- InSc$_{4}$N$_{3}$ (space group No. 194): r2SCAN meta-GGA theoretical electronic band gap 0.00 eV
- Pt$_{3}$Mo$_{8}$Ti$_{11}$Sc$_{2}$B$_{24}$ (space group No. 47): r2SCAN meta-GGA E$_{compound}$ − E$_{competing}$ phases 41 meV per atom, cohesive energy of the solid 6.54 eV per atom, N(E$_{F}$) 0.37 per eV per atom
- GaPt$_{2}$GeSe$_{8}$ (space group No. 10): r2SCAN meta-GGA modulus of rigidity 22 GPa, Young's modulus of elasticity 56 GPa
- PbBaS$_{2}$ (space group No. 14): derived from a search for surface states (r2SCAN+rVV10) surface-to-bulk band gap ratio (semilocal DFT) 100 %
- Li15CuNi4(PO4)8 (space group P1): r2SCAN+U compression modulus 58 GPa
- Th$_{3}$Y$_{4}$KAs$_{6}$Te$_{2}$ (space group No. 10): r2SCAN meta-GGA E$_{surf}$ for the lowest-energy termination of the most easily formed face 0.48 J/m2
- Ba3VSe5 (space group P63/mcm): r2SCAN+rVV10 (remark: the magnetic order is undecided) largest atomic magnetic moment 2.11 μ_B, μ_0M_s 0.11 T, E(lowest non-FM order) − E(FM) 1 meV per magnetic atom
- MgHfWN4 (space group P4122): r2SCAN meta-GGA net magnetic moment μ 0.00 μB per atom